Q: What does PBEsol give for a (001) superlattice of rutile TiO2 and SiO2 (3 and 3 cation planes in turn, stress-free, space group Amm2, the ideal rutile cell's axes a ≤ b) (remark: the same calculation in PBEsol on the r2SCAN+rVV10 structure missed its lab check)?
A: The optical permittivity along a is 5.37, the optical permittivity along b is 5.37 and the optical permittivity along c is 5.89.

Task: estimate the r2SCAN+rVV10 result for RP-phase Ba3Hf2O7 ((001)-oriented film under 0% biaxial strain, space group I4/mmm, axes of the ideal Ruddlesden-Popper cell with a ≤ b) (remark: not checked against measurements; from finite fields, so perhaps 2-3% low).
Answer: optical permittivity along a 4.14, optical permittivity along b 4.14 and optical permittivity along c 4.20

Q: What does PBEsol on r2SCAN+rVV10 geometries give for CaTiO3 with the perovskite structure (film orientation: (001), biaxial strain: +1%, SG: P1, axes: pseudocubic, a ≤ b) (remark: this method missed its lab check)?
A: The optical permittivity along a is 6.11, the optical permittivity along b is 6.14 and the optical permittivity along c is 6.25.

Task: estimate the PBEsol result for Pb-doped anatase TiO2 with 1 Pb substituting for Ti and 1 oxygen vacancy per 16 formula units (lowest-energy configuration found, zero stress, space group Pm, axes of the ideal anatase cell with a ≤ b) (remark: the same calculation in PBEsol on the r2SCAN+rVV10 structure missed its lab check).
Answer: optical permittivity along a 6.57, optical permittivity along b 6.77 and optical permittivity along c 6.19

Q: What does LDA give for Sn-substituted anatase TiO2 (1 Sn on Ti sites per 8 formula units) ((101) film, 0% epitaxial strain, P-42m phase, ideal anatase axes) (remark: the same calculation in PBEsol on the r2SCAN+rVV10 structure missed its lab check)?
A: The optical permittivity along a is 6.40, the optical permittivity along b is 6.40 and the optical permittivity along c is 5.93.

Q: What does LDA give for perovskite-type SrTiO3 in which barium replaces 1 of the strontium atoms in 4 formula units ((110) film at -2% biaxial strain, space group Pmm2, pseudocubic axes a ≤ b) (remark: the same calculation in PBEsol on the r2SCAN+rVV10 structure missed its lab check; for one orientation of the dopants)?
A: The optical permittivity along a is 6.38, the optical permittivity along b is 6.38 and the optical permittivity along c is 6.44.

Q: What does LDA give for the anatase polymorph of TiO2 doped substitutionally with 1 In (for Ti) and interstitially with 1 Li per 8 formula units (lowest-energy arrangement identified, unstressed, Cm, a ≤ b in the ideal anatase setting) (remark: the same calculation in PBEsol on the r2SCAN+rVV10 structure missed its lab check)?
A: The optical permittivity along a is 6.39, the optical permittivity along b is 6.25 and the optical permittivity along c is 5.84.

Q: What does LDA give for rutile-phase TiO2 containing 1 Ca in place of Ti and 1 vacant O site per 16 formula units (lowest arrangement found, stress-free, space group Fmm2, the ideal rutile cell's axes a ≤ b) (remark: the same calculation in PBEsol on the r2SCAN+rVV10 structure missed its lab check; the rutile cell can't hold a distortion that may lower it)?
A: The optical permittivity along a is 6.64, the optical permittivity along b is 6.64 and the optical permittivity along c is 7.74.

Q: What does LDA give for anatase TiO2 with 2 La for Ti and 1 O vacancy in 24 formula units (lowest arrangement found, stress-free, space group Pmm2, the ideal anatase cell's axes a ≤ b) (remark: the same calculation in PBEsol on the r2SCAN+rVV10 structure missed its lab check; the anatase cell is partly reconstructed)?
A: The optical permittivity along a is 6.54, the optical permittivity along b is 6.39 and the optical permittivity along c is 6.05.

Task: estimate the PBEsol on r2SCAN+rVV10 geometries result for anatase TiO2 with 1 Er for Ti and 1 Ta for Ti in 8 formula units (lowest arrangement found, stress-free, space group P1, the ideal anatase cell's axes a ≤ b) (remark: this method missed its lab check).
Answer: optical permittivity along a 6.17, optical permittivity along b 6.01 and optical permittivity along c 5.47

Task: estimate the LDA result for rutile-phase TiO2 containing 1 Mg in place of Ti and 1 vacant O site per 12 formula units (zero-stress geometry in Pm, lowest-energy atomic arrangement found, directions of the perfect rutile cell, taking a ≤ b) (remark: the same calculation in PBEsol on the r2SCAN+rVV10 structure missed its lab check).
Answer: optical permittivity along a 6.53, optical permittivity along b 6.53 and optical permittivity along c 7.62

Task: estimate the PBEsol on r2SCAN+rVV10 geometries result for Sr3Ti2O7:La,Na (RP structure, 1 La_Sr and 1 Na_Sr per 2 f.u.) (lowest arrangement found, stress-free, space group P1, the ideal Ruddlesden-Popper cell's axes a ≤ b) (remark: this method missed its lab check).
Answer: optical permittivity along a 5.47, optical permittivity along b 5.49 and optical permittivity along c 5.02

Q: What does LDA give for rock-salt MgO with 1 Be for Mg in 16 formula units ((111) film at -1% biaxial strain, space group Cm, pseudocubic axes a ≤ b ≤ c) (remark: the same calculation in PBEsol on the r2SCAN+rVV10 structure missed its lab check)?
A: The optical permittivity along a is 3.12, the optical permittivity along b is 3.12 and the optical permittivity along c is 3.13.

Q: What does LDA give for (La, Cl) co-doped anatase TiO2 (1 La_Ti + 1 Cl_O in 8 f.u.) (lowest-energy arrangement identified, unstressed, Cm, a ≤ b in the ideal anatase setting) (remark: the same calculation in PBEsol on the r2SCAN+rVV10 structure missed its lab check; the anatase cell is partly reconstructed; its symmetry isn't settled)?
A: The optical permittivity along a is 6.20, the optical permittivity along b is 5.61 and the optical permittivity along c is 5.69.

Task: estimate the PBEsol result for TiO2 in the rutile structure with Al on 1 of the Ti sites and F on 1 of the O sites in 8 formula units ((110) film at a biaxial strain of +2%, lowest-energy atomic arrangement found, space group P1, ideal rutile basis with a ≤ b) (remark: the same calculation in PBEsol on the r2SCAN+rVV10 structure missed its lab check).
Answer: optical permittivity along a 6.13, optical permittivity along b 6.14 and optical permittivity along c 7.05

Task: estimate the PBEsol result for TiO2 (anatase) (I41/amd phase under 0% (001) epitaxial strain, crystallographic axes of ideal anatase chosen so that a ≤ b) (remark: the same calculation in PBEsol on the r2SCAN+rVV10 structure missed its lab check).
Answer: optical permittivity along a 6.86, optical permittivity along b 6.86 and optical permittivity along c 6.28